DFT results

[DFT-PBEsol] tetragonal ordered Cd0.5Zn0.5S (110) [I-42d, #122], 6.0 Å film: electron affinity = 3.92 eV
[r2SCAN+rVV10] trigonal Ge3Bi12Si2Te19 [P31m, #157], far pair: lattice constant a = 7.504 Å, lattice constant c = 24.05 Å
[rVV10] W2MoS6 [P1], N substituting for S (site 5 of 6), 1 in 24: substitution energy = 1.74 eV
[r2SCAN+rVV10] tetragonal Ni2AuIn [P4/mmm, #123], copper atom occupying a gold lattice site, 1 in 8 (remark: doubtful: the average over energy may be far from the value at the Fermi level itself, and can even change the other way): density of states within about 0.4 eV of the Fermi level = 0.523 states/eV per atom
[r2SCAN+rVV10] stibnite Sb2S3, cobalt atom occupying an antimony lattice site (5-fold site), 1 in 16: theoretical widest gap near the Fermi level = 0.882 eV, theoretical gap between filled and empty levels = 0.882 eV; vs measured: undoped Sb2S3 (Pnma): band gap = 1.78 eV (298 K, direct)
[SCAN+rVV10] A15 Nb3Sn [Pm-3n, #223]: density of states within about 0.4 eV of the Fermi level = 1.086 states/eV per atom
[DFT-r2SCAN] PdSnSe3 [C2/m], neutral Sn vacancy, 30-atom cell, from the pure elements (remark: doubtful: it includes the strain energy of another functional's geometry): defect formation energy = 3.14 eV
[DFT-r2SCAN] monoclinic Y5ScSb6 [C2/m, #12], germanium atom occupying an antimony lattice site (site 2 of 2), 1 in 18: substitution energy = 1.21 eV
[r2SCAN+D4] monoclinic ordered Cd0.2Hg0.4Zn0.4Te (100) [C2, #5], 20.0 Å film: ionization energy = 5.55 eV
[DFT-HSE06] triclinic ordered Sn0.25Si0.75 [P1, #1], neutral silicon vacancy defect (site 2 of 6), 32-atom cell, Sn-rich (remark: doubtful: it includes the strain energy of another functional's geometry): defect formation energy = 2.41 eV
[DFT (LDA)] monoclinic ScTeSe4 [C2/m, #12], freestanding sheet, 1 layer (remark: doubtful: it includes the strain energy of another functional's geometry): energy of formation = -0.59 eV/atom
[BLYP] AlB2-type ZrB2, ruthenium atom occupying a zirconium lattice site, 1 in 8: density of states within about 0.4 eV of the Fermi level = 0.241 states/eV per atom
[TM] tetragonal MgLa2YO [P4/mmm, #123], neutral lanthanum antisite on the magnesium site, 40-atom cell: density of states within about 0.4 eV of the Fermi level = 0.876 states/eV per atom
[DFT-r2SCAN] monoclinic ordered AlTa0.5Nb0.5O4 [Cm, #8]: lattice constant a = 12.14 Å, lattice constant b = 3.773 Å, lattice constant c = 6.471 Å, density = 5.364 g/cm³, mean distance to the nearest neighbour = 1.861 Å, β of the conventional cell = 107.7 °
[DFT-r2SCAN] cubic CaYAuAg [F-43m, #216], zinc atom occupying a gold lattice site, 1 in 8: density of states within about 0.4 eV of the Fermi level = 0.642 states/eV per atom
[r2SCAN+D3(BJ)-ATM] Mg4Cu2Zn [R-3m], (0001) surface, 21.1 Å film: work function = 3.26 eV